{"formula": "NiCp(NO) adsorbed on Al-terminated Ni2Al3(10-11)", "xc": "rev-vdW-DF2", "remark": "some starts fell apart, so it may be short-lived", "shortest adsorbate-to-substrate Ni–Al bond distance [Å]": 2.33, "shortest adsorbate-to-substrate N–Al bond distance [Å]": 1.87, "shortest adsorbate-to-substrate O–Al bond distance [Å]": 1.79, "d_max(Ni-C) within the adsorbate [Å]": 2.21, "longest intra-adsorbate C-C bond length [Å]": 1.44, "Ni–N bond distance in the adsorbate [Å]": 1.85}